Computed values

We ran hybrid DFT (HSE06) on a Rh dopant on a Hf site in m-HfO2 (charge-state-specific ground-state geometry) (remark: the spin is unsure; the supercell may bias an open shell's anisotropy; not checked against measurements) and found that its min eig(Pij), elastic dipole tensor, q = +1, EF − E_VBM = 0 (positive for expansion) is -13.1 eV, its second-largest principal value of the elastic dipole tensor Pij at q = +1 with the Fermi level at the valence band edge (positive sign for expansion) is -2.7 eV and its highest principal component of the elastic dipole tensor, P_max (charge state +1, Fermi level at the valence band maximum, positive for expansion of the host) is 6.5 eV.
We ran DFT (r2SCAN) on interstitial F in 4H-SiC in P63mc (in its lowest form at each charge) (remark: not checked against measurements) and found that its min eig(Pij), elastic dipole tensor, q = +1, EF − E_VBM = 0 (positive for expansion) is 6.9 eV, its second-largest principal value of the elastic dipole tensor Pij at q = +1 with the Fermi level at the valence band edge (positive sign for expansion) is 7.5 eV and its highest principal component of the elastic dipole tensor, P_max (charge state +1, Fermi level at the valence band maximum, positive for expansion of the host) is 29.0 eV.